DFT results

We ran r2SCAN with HSE06 band edges on a Cu self-interstitial (Cu(i)) in chalcopyrite AlCuS2 (I-42d) (remark: further charges may be stable) and found that its emission width at 300 K (hole capture at charge -1) is 0.41 eV.
We ran r2SCAN with HSE06 band edges on N incorporated on the O sublattice (N(O)) in orthorhombic BeO4Zn3 (Pmn2_1) (site 4b at 0.22 0.68 0.6) and found that its emission width at 300 K (hole capture at charge -1) is 0.49 eV.